At the DFT-HSE06 level, the complex formed by an As substitutional on Si and an interstitial F atom in low quartz (silica) (charge +1, spin 1/2, about C1 symmetry, nucleus: As with 4 O at 1.68 to 1.69 Å, part of the defect, 2.35 Å from the atom with the most spin) (remark: the isotropic part lacks core polarization; in a test radical the isotropic part was over 25% off the all-electron value) shows an isotropic ⁷⁵As hyperfine coupling a of -11.5 MHz and an axial ⁷⁵As hyperfine coupling b (A∥ = a + 2b) of -0.97 MHz.
According to DD-RSH-CAM, a Ca substitutional on C in 4H-silicon carbide (P6$_3$mc) (on the 2b site with 4 Si neighbours at a mean 1.88 Å) (remark: a charge may not be stable) has an emission width at 300 K (hole capture at charge +1) of 0.40 eV.
At the optB88-vdW//r2SCAN+rVV10 level, the reaction SiH2I2 → SiH2I* + I* at a full inhibitor layer of aniline (bound by aniline → C6H6N* + ½ H2; 4.5 per nm²) on bare TiN(100) (1.78 nm² cell) (remark: not checked against measurements; the top may be a constrained point on the way into the layer) shows a transition-state energy (relative to the separated reactants) of 0.71 eV.
At the transition-state theory on HSE06-D3(BJ)//r2SCAN+rVV10 level, the etch step (*Si)3SiH + Br2(g) → (*Si)2SiHBr + *SiBr (Br2 breaking the Si-Si back bond) on Si(111) whose top-layer Si atoms each carry one H (1.15 nm² cell) (remark: r2SCAN+rVV10 missed its lab check on barriers; a lower path may exist) shows a log10 of the rate of crossing the barrier in s⁻¹ (from the gas at 1 Torr, per free site, 25 °C) of -10.4, a log10 of the rate of crossing the barrier in s⁻¹ (from the gas at 1 Torr, per free site, 250 °C) of -5.0, a log10 of the rate of crossing the barrier in s⁻¹ (from the gas at 1 Torr, per free site, 600 °C) of -2.0, a log10 of the rate constant of crossing the barrier in s⁻¹ (from the adsorbed state, 25 °C) of -5.5, a log10 of the rate constant of crossing the barrier in s⁻¹ (from the adsorbed state, 250 °C) of 2.2 and a log10 of the rate constant of crossing the barrier in s⁻¹ (from the adsorbed state, 600 °C) of 6.3.
At the r2SCAN on r2SCAN+rVV10 geometries level, 2H-phase MoSe$_2$ (P63/mmc) with 3.12% Re-for-Mo substitution (dopant concentration 5.0×10²⁰ cm⁻³) (bulk layered crystal, periodic array of neutral dopants, at the undoped r2SCAN+rVV10 lattice, no spin-orbit coupling) (remark: not checked against measurements) shows a share of the conduction band edge on Re of 8.7 % and a spin splitting of the conduction band edge (minority minus majority) of 0.014 eV.
According to LAK on r2SCAN geometries, an O atom (neighbours Ga at 1.81 Å (which has 3 O), In at 2.11 Å (5 O), In at 2.16 Å (7 O); 2.25 Å from the defect) at an O vacancy holding one H (charge 0; as H on metal; the missing O was bonded to 3 In and 1 Ga; nearest metals In at 1.8 Å, In at 2.4 Å, Ga at 2.5 Å, In at 3.5 Å and In at 3.6 Å) in amorphous 2:1:1 indium-gallium-zinc oxide (remark: a learned potential made the glass; this form is never the stable one in HSE06) has a net s spin on the atom (in its PAW sphere) of 0.005 electrons and a net p spin on the atom (in its PAW sphere) of 0.085 electrons.
According to ωB97M-V//ωB97X-D3(BJ), the gas-phase dissociative electron attachment e⁻ + AlCl(NEtMe) → AlCl⁻ + NEtMe (remark: not checked against measurements) has a thermochemical threshold energy at 0 K of 1.65 eV.
At the transition-state theory on optB88-vdW//r2SCAN+rVV10 level, the reaction [C4H12NSi]* + Ru(tmm)(CO)3 → [C4H12NSi]Ru(tmm)(CO)2* + CO (Ru(tmm)(CO)3 = tricarbonyl(trimethylenemethane)ruthenium) at a full inhibitor layer of bis(dimethylamino)dimethylsilane (bound by SiMe2(NMe2)2 + H* → SiC4H12N* + C2H7N; 1.9 per nm²), less one molecule per cell, on disordered RuO2 layer on Ru(0001), with 3.8 OH per nm² (a model of ruthenium's native oxide) (1.57 nm² cell, gas at 10 Pa) (remark: not checked against measurements; an unconfirmed saddle; its electronic state is in doubt; one patch of a glass that a learned potential made; the separated products may be too high; with estimated vibrations) shows a log10 of the net rate per site in s⁻¹, ignoring competing reactions (150 °C) of -13.6, a log10 of the net rate per site in s⁻¹, ignoring competing reactions (250 °C) of -11.2 and a log10 of the net rate per site in s⁻¹, ignoring competing reactions (350 °C) of -9.6.
At the optB88-vdW//r2SCAN+rVV10 level, the reaction Hf(NEtMe)4 → C12H31HfN4* + H* (by C-H scission, with further changes of bonds; Hf(NEtMe)4 = tetrakis(ethylmethylamido)hafnium) on clean C54-TiSi$_2$(001) surface (1.57 nm² cell) (remark: r2SCAN+rVV10 missed its lab check on barriers; includes a rearrangement of the surface; other bonds change too; the slab has a lower form) shows an activation barrier (from the adsorbed state) of 1.17 eV.
According to transition-state theory on r2SCAN+rVV10, MoCl5 adsorbed on a full inhibitor layer of thiophene (bound by thiophene → C4H4S*; 2.7 per nm²), less one molecule per cell, on clean W(110) surface (1.48 nm² cell, gas at 10 Pa) (remark: not checked against measurements; with estimated vibrations) has a log10 of the equilibrium fractional coverage by the intact molecule, ignoring reactions (400 °C) of 0.0.
According to ωB97M-V//ωB97X-D3(BJ), gaseous Sn(acac)2 (name: bis(acetylacetonato)tin) (remark: not checked against measurements) has a vertical ionization energy of 8.43 eV, an adiabatic ionization energy of 7.53 eV, an adiabatic electron affinity of 0.33 eV and an anion vertical detachment energy of 0.93 eV.
At the PBEsol on HSE06 geometries level, an Al substitutional on Zr in monoclinic HZO (Pc) (polar orthorhombic phase, Hf and Zr in alternate (001) planes, charge 0, spin 1/2, about C1 symmetry, nucleus: Zr with 7 O at 2.04 to 2.29 Å, 3.68 Å from the atom with the most spin) (remark: a lower, rearranged state exists; the isotropic part lacks core polarization) shows an axial ⁹¹Zr hyperfine coupling b (A∥ = a + 2b) of 0.17 MHz.